First-principles data

Cu3 Mo1 (P4/mmm), on the lattice of TaCu3
functional: BEEF-vdW
density of states within about 0.2 eV of the Fermi level: 0.652 states/eV per atom
mean Fermi velocity: 4.322 10⁵ m/s

Al2 Cu1 Mo1 (P4/mmm)
functional: MS-B86bl
density of states within about 0.2 eV of the Fermi level: 0.530 states/eV per atom

C1 Hf1 Nb1 S1 (P-6m2)
functional: r²SCAN+SOC
density of states within about 0.2 eV of the Fermi level: 0.325 states/eV per atom

Al4 Ni1 Rh1 (I422)
functional: HSE12s
density of states within about 0.2 eV of the Fermi level: 0.345 states/eV per atom

BaSb2O6 (P4/mmm), +2% biaxial strain in the (001) plane
functional: AM05
density of states within about 0.2 eV of the Fermi level: 0.264 states/eV per atom

Al1 Ca4 Ga2 (R-3m)
functional: BEEF-vdW
density of states within about 0.2 eV of the Fermi level: 0.612 states/eV per atom

C1 Ni6 Zn2 (Fm-3m)
functional: r2SCAN
density of states within about 0.2 eV of the Fermi level: 0.178 states/eV per atom

La3Al2 (Immm), on the lattice of La3In2
functional: LAK
density of states within about 0.2 eV of the Fermi level: 0.733 states/eV per atom

Cu1 Ni1 Ru1 (P4mm)
functional: vdW-DF-cx
density of states within about 0.2 eV of the Fermi level: 1.232 states/eV per atom
spin polarisation near the Fermi level: -5.02 %
largest spin moment on one atom: 0.303 μB

TaW4Nb (P-3m1)
functional: HSE06
density of states within about 0.2 eV of the Fermi level: 0.391 states/eV per atom

Ge1 Pb2 Sn1 (P-4m2)
functional: LDA
density of states within about 0.2 eV of the Fermi level: 0.194 states/eV per atom
mean Fermi velocity: 7.025 10⁵ m/s

Nb2Ta2CN2 (Imm2)
functional: LDA
density of states within about 0.2 eV of the Fermi level: 0.441 states/eV per atom

Cu5 Ti1 (Cmmm), on the lattice of TiPt5
functional: vdW-DF-C09
density of states within about 0.2 eV of the Fermi level: 0.896 states/eV per atom

Sb2 Sc3 Te1 (P-3m1)
functional: HSE06
density of states within about 0.2 eV of the Fermi level: 0.315 states/eV per atom

PtPd (Pmmn)
functional: rev-vdW-DF2
density of states within about 0.2 eV of the Fermi level: 2.001 states/eV per atom
mean Fermi velocity: 2.631 10⁵ m/s

As1 B3 In1 P3 (P3m1)
functional: HISS
density of states within about 0.2 eV of the Fermi level: 0.131 states/eV per atom

B1 Pd2 (Pnnm)
functional: MN15-L
density of states within about 0.2 eV of the Fermi level: 0.253 states/eV per atom

Cu1 Pt2 Y1 (P4/mmm)
functional: AM05
density of states within about 0.2 eV of the Fermi level: 0.159 states/eV per atom
mean Fermi velocity: 6.719 10⁵ m/s

Mn1 Ta2 Ti3 (R-3m)
functional: AM05
density of states within about 0.2 eV of the Fermi level: 0.860 states/eV per atom

Au1 Cu1 Y2 (Fm-3m), on the lattice of Y2CuGa
functional: MS0
density of states within about 0.2 eV of the Fermi level: 0.530 states/eV per atom
mean Fermi velocity: 4.915 10⁵ m/s

Ga1 Y1 Zn1 (P6_3mc), at 8 GPa
functional: PBEsol
density of states within about 0.2 eV of the Fermi level: 0.163 states/eV per atom

MgYInCu (F-43m), on the lattice of MgYAgCu
functional: HSE06
density of states within about 0.2 eV of the Fermi level: 0.287 states/eV per atom
mean Fermi velocity: 8.814 10⁵ m/s

Cr1 V5 (P4/mmm), on the lattice of Ta5Cr
functional: r2SCAN
remark: doubtful
density of states within about 0.2 eV of the Fermi level: 1.218 states/eV per atom
spin polarisation near the Fermi level: -13.69 %
largest spin moment on one atom: 3.384 μB

In3 Sc2 Y1 (P4/mmm)
functional: HSE06
density of states within about 0.2 eV of the Fermi level: 0.473 states/eV per atom

Mo4 Ta1 (I4/m), +1.2% biaxial strain in the (001) plane
functional: HSE06
density of states within about 0.2 eV of the Fermi level: 0.383 states/eV per atom
energy relative to the unstrained cell: 7.911 meV/atom
mean in-plane stress, positive in tension: 6.553 GPa

C2 F1 Hf3 (P-3m1), on the lattice of Hf3C2N
functional: r2SCAN
density of states within about 0.2 eV of the Fermi level: 0.281 states/eV per atom

Ag2 Au1 Mn1 S4 (I-42m), -0.5% biaxial strain in the (001) plane
functional: SCAN+rVV10
density of states within about 0.2 eV of the Fermi level: 0.489 states/eV per atom
spin polarisation near the Fermi level: 51.45 %
largest spin moment on one atom: 3.166 μB

Ag2 In4 Zr1 (P4/mmm)
functional: optB88-vdW
density of states within about 0.2 eV of the Fermi level: 0.328 states/eV per atom

Al4 Cd1 Rh1 Y2 (Amm2)
functional: HSE06
density of states within about 0.2 eV of the Fermi level: 0.264 states/eV per atom

Ca2 Cu3 Y1 (P4/mmm), on the lattice of Ca2YZn3
functional: PBEsol
density of states within about 0.2 eV of the Fermi level: 0.760 states/eV per atom
Drude plasma energy (mean over directions): 4.691 eV
Drude plasma energy (in the basal plane): 5.067 eV
resistivity times mean free path, ρλ (mean over directions): 11.35 10⁻¹⁶ Ω m²
resistivity times mean free path, ρλ (in the basal plane): 10.36 10⁻¹⁶ Ω m²
resistivity times mean free path, ρλ (along c): 14.05 10⁻¹⁶ Ω m²

As1 Ba1 Ru1 (P4/nmm), -2% biaxial strain in the (001) plane
functional: HSE06
density of states within about 0.2 eV of the Fermi level: 0.480 states/eV per atom
energy relative to the unstrained cell: 9.878 meV/atom
mean in-plane stress, positive in tension: -2.849 GPa

Al2 Ni1 Sc1 (Cmcm)
functional: HSE06
density of states within about 0.2 eV of the Fermi level: 0.332 states/eV per atom